First-principles data

According to r2SCAN+rVV10, the reaction NMe2* + H* → HNMe2 (ligand's removal by adsorbed hydrogen; following HNMe2 → NMe2* + H*) on clean Cu(111) (0.88 nm² surface cell) has a zero-point-energy correction to the energy barrier from the initial state of the path of -0.07 eV and a ZPE(separated products) − ZPE(initial state) of 0.14 eV.
At the r2SCAN+rVV10 level, MoOCl₄ on the bare CoSi₂(111) surface, terminated by a complete Si-Co-Si trilayer (coverage 0.91 × 10¹⁴ cm⁻², molecular state) (remark: partly dissociated, with a bond stretched by over 18%; at best metastable, as a reacted form is lower in r2SCAN+rVV10) shows a closest bonding distance of adsorbate Mo to surface Co of 2.82 Å, a closest bonding distance of adsorbate Mo to surface Si of 2.61 Å, a closest bonding distance of adsorbate Cl to surface Co of 2.36 Å, a closest bonding distance of adsorbate Cl to surface Si of 2.23 Å, a closest bonding distance of adsorbate O to surface Si of 1.66 Å and a largest change in molybdenum-chlorine bond length on adsorption of 0.554 Å.
According to r2SCAN, an O atom (bonded to 3 In; 2.68 Å from the defect) at interstitial H (charge -1; as H on metal; nearest metals In at 1.7 Å, Ga at 2.6 Å, In at 2.7 Å, Ga at 2.8 Å and Zn at 2.8 Å) in a-In–Ga–Zn–O with cation ratio In:Ga:Zn = 1:4:1 (remark: not checked against measurements; a learned potential made the glass; usually not the lowest form at this charge; without the cell's charged background, about 0.2 eV higher per unit of positive charge; with the core hole its sign may differ) has an O 1s binding energy shift in the initial-state approximation, relative to the O mean in the pristine film of -1.16 eV and an initial-state ΔBE(O 1s) vs. the same atom without the defect of -0.46 eV.
According to LAK on r2SCAN+rVV10 geometries, 2H-MoTe₂:Tc (P63/mmc, [Tc] = 5.4×10²⁰ cm⁻³, 4.17% of Mo sites) (bulk vdW solid, neutral dopant array, undoped-host lattice parameters from r2SCAN+rVV10, site point group mm2, SOC off) (remark: not checked against measurements; another form is close in energy, and other methods may prefer it) has a calculated mean energy of the majority-spin in-gap impurity band above the valence band maximum of 0.39 eV, a calculated energy of the in-gap impurity band bottom in the majority-spin channel with respect to the valence band edge of 0.27 eV, a calculated top of the majority-spin in-gap impurity band relative to the VBM of 0.45 eV, an electron filling of the in-gap majority-spin dopant band of 100 %, a Tc contribution to the majority-spin impurity band in the band gap of 22 % and a weight of the majority-spin in-gap impurity band on the neighbors of Tc of 13 %.
According to DD-PBE0 on r2SCAN geometries, amorphous ZrSiO₄ with one added Zn atom (q = +2 e, Fermi level in mid-gap, arithmetic mean over the global-minimum sites of the cells) (remark: not checked against measurements; a learned potential made the glass) has a solution energy with a gas-phase Zn atom as reference of -2.57 eV.
According to PBEsol on r2SCAN geometries, a Sb_B center in ZrB₂ (zirconium diboride) [P6/mmm] (remark: not checked against measurements; may not be converged with the cell's size) has a dissolution energy of Sb with elemental bulk Sb and B as reference states of 7.35 eV.
According to DD-RSH-CAM, a Fe_Al center in InAl₃As₄ [P4̄3m] (atomically ordered alloy) has a nearest-neighbour distance d_NN of Fe (neighbour: As), charge 0 of 2.49 Å, a magnitude of the Fe displacement from its lattice site for defect charge 0 of 0.00 Å, a nearest-neighbour distance d_NN of Fe (neighbour: As), charge -1 of 2.53 Å and a magnitude of the Fe displacement from its lattice site for defect charge -1 of 0.00 Å.
According to RPBE//rev-vdW-DF2, the reaction Ru(acac)2(CO)2* → Ru(acac)(CO)2* + acac* on Al-terminated RuAl(100) precovered with 1.9 CH3CH(CH2)CH3 per nm² (1.61 nm² cell, acac: acetylacetonate) (remark: the top lies below the separated reactants or products) has a barrier height from the adsorbed reactant to the transition state of -0.07 eV.